With DFT (r2SCAN), we obtain for an orthorhombic RuTa3W(100) slab (space group Cmcm, orthorhombic) a surface energy of 3.1 J/m2. Calculations on an orthorhombic Pt5Zn6(001) slab (space group Immm, orthorhombic) with DFT (r2SCAN) yield a work function of 4.8 eV. With DFT (r2SCAN), we obtain for monoclinic PTe5Zr4 (space group C2/m, monoclinic) a shear modulus of 37 GPa and a Young's modulus of 91 GPa. With r2SCAN+rVV10, we obtain for monoclinic Br2F2Sn (space group C2/c, monoclinic) a volume of 25 Å³/atom. With DFT (r2SCAN), we obtain for the O interstitial in tetragonal Pd15Th4Zn (space group P4/mmm, tetragonal) a binding energy of one added O atom of 1.72 eV, a volume that one added O atom takes up of 12.0 Å³ and a change of the cell's net moment with one O atom added of 0.00 μB. Calculations on rhombohedral N2SmTh (space group R-3m, rhombohedral) with DFT (r2SCAN) yield a shear modulus of 98 GPa and a Young's modulus of 246 GPa. Calculations on a dilute Mo solute in W2N (space group P63/mmc) with DFT (r2SCAN) yield a heat of solution of Mo of -0.18 eV, a heat of solution of Mo at saturation of -0.03 eV and a change of volume by one atom of Mo of -0.2 Å³. With DFT (r2SCAN), we obtain for orthorhombic Al2FeHf2V (space group Cmcm, orthorhombic) a shear modulus of 81 GPa and a Young's modulus of 200 GPa. Calculations on hexagonal MgN2Nb (space group P6_3/mmc, hexagonal) with DFT (r2SCAN) yield a bulk modulus of 229 GPa. With DFT (r2SCAN), we obtain for D03 TaW3 a volume of 16 Å³/atom. Calculations on Nd4Mg7Ge6 (space group C2/m) with DFT (r2SCAN) yield a volume of 23 Å³/atom. Calculations on tetragonal CaLa4N4 (space group I4/m, tetragonal) with r2SCAN+rVV10 yield a density of 5.99 g/cm³, an energy above competing phases of 35 meV/atom, a cohesive energy of 5.64 eV/atom and a states at Fermi level of 0.26 per eV per atom. Calculations on cubic As7Ga8Sb (space group F-43m, cubic) with hybrid DFT (HSE06) yield a calculated band gap of 0.9 eV. With an optimally tuned hybrid with spin-orbit coupling, we obtain for orthorhombic tin tetraborate (space group Pmn2_1, orthorhombic) a calculated band gap of 6.2 eV. With DFT (r2SCAN), we obtain for the (001) surface of Sr3Ga2Si2 (space group Immm) a surface energy of 0.4 J/m2. With DFT (r2SCAN), we obtain for orthorhombic Ag5Al5Ba2 (space group Amm2, orthorhombic) a spin polarisation of the current, negative for the minority spin of 0.00 %, a lowest plasma frequency of any direction of 2.63 eV, a highest plasma frequency of any direction of 2.80 eV, a resistivity times mean free path of 30.4 10⁻¹⁶ Ω m², a resistivity times mean free path, along the best axis of 28.8 10⁻¹⁶ Ω m² and a resistivity times mean free path, along the worst axis of 32.1 10⁻¹⁶ Ω m². With DFT (r2SCAN), we obtain for tetragonal Ca2CdN2 (space group I4/mmm, tetragonal) a shear modulus of 47 GPa and a Young's modulus of 118 GPa. Calculations on tetragonal Ba3Mg4Y (space group P4/mmm, tetragonal) with DFT (r2SCAN) yield a formation energy of 0.0 eV/atom. With r2SCAN+rVV10, we obtain for triclinic FeSe5V2 (space group P-1, triclinic) (remark: the magnetic order is undecided) a largest atomic moment of 3.48 μB, a magnetisation of 0.15 T, a size of the spin polarisation at Fermi level of 46 % and a lead of parallel spins over the best other order of -9 meV per magnetic atom. Calculations on a trigonal S2SeZn3(11-20) slab (space group P3m1, trigonal) with r2SCAN+rVV10 yield an ionization potential of 6.2 eV. With the study of a defect (r2SCAN+rVV10, against HSE06's band edges, with one trapped carrier's self-interaction removed), we obtain for substitutional As on the Se site in tetragonal Cd2SeTe (space group P-4m2, tetragonal) a defect's formation energy in mid-gap, under the growth that favours it of 0.68 eV. Calculations on trigonal InS3Si (space group P-31m, trigonal) with DFT (r2SCAN) yield a formation energy of -0.7 eV/atom. With DFT (r2SCAN), we obtain for rhombohedral AuLa3Pt8 (space group R3m, rhombohedral) a magnetic moment of 0.0 μB/atom. Calculations on monoclinic GeSc2Te4 (space group C2/m, monoclinic) with DFT (r2SCAN) yield a magnetic moment of 0.0 μB/atom.